Crystal	Space group	Functional	Excess enthalpy over a mechanical mixture of Cmcm RbAuS and Cmcm RbAuSe [meV atom⁻¹]
ordered RbAuSe0.5S0.5	Amm2	optB88-vdW	2.389